DFT (r2SCAN) predicts that trigonal Ca$_{2}$SrO$_{3}$ (space group P$\bar{3}$m1) has a hole conductivity effective mass (directional harmonic mean) of 0.889 m_0.
r2SCAN+rVV10 gives L12-ordered PtFe$_{3}$ (-2.4% biaxial strain in the (110) plane) a calculated band gap of 0.00 eV.
DFT (r2SCAN) predicts that trigonal Zn$_{2}$In$_{7}$ (space group P$\bar{3}$1m) (remark: doubtful: it relaxed to a cell whose proportions differ from the given one's by over 8%; without LO-TO splitting) has a highest-frequency Γ mode without LO–TO splitting of 150 cm⁻¹.
DFT (PBEsol) predicts that tetragonal CdRh$_{5}$ (space group P4/mmm) (+2.4% uniaxial strain along [110], other dimensions held) has a wavenumber of the lowest-lying optical phonon at the Brillouin zone centre (negative if imaginary) of 77.98 cm⁻¹.
r2SCAN-L predicts that rhombohedral Al$_{3}$PtTa$_{2}$ (space group R$\bar{3}$m) has an electronic DOS in a window of about ±0.2 eV centered on the Fermi energy of 0.428 states/eV per atom.
vdW-DF2 gives rhombohedral AuLi$_{3}$Cl$_{4}$ (space group R3m) a m$_{e}$* of 0.79 m_0.
hybrid DFT (HSE06) gives triclinic RbAsCl$_{3}$F (space group P1) a calculated direct band gap of 4.853 eV.
SCAN predicts that tetragonal AgRh$_{2}$Ru (space group P4/mmm) has a cell volume per atom of 14.4 Å3/atom.